Simulation summary

hydroxylated (001) face of monoclinic-phase HfO₂ bearing 7.6 bridging OH groups per square nanometer, Sn atom (in C8H25N4Sn; bonded to 4 N, and to 2 O of the surface) of reacted Sn(NMe2)4 (turned into C8H25N4Sn (with H from the slab, on Hf and O)), 0.95 nm⁻² coverage / HSE06 ΔSCF on r2SCAN+rVV10 geometries (remark: not checked against measurements; other products may be lower) / core-level Sn 3d5/2 binding-energy shift relative to Sn bonded to 4 N in gaseous Sn(NMe2)4: 0.22 eV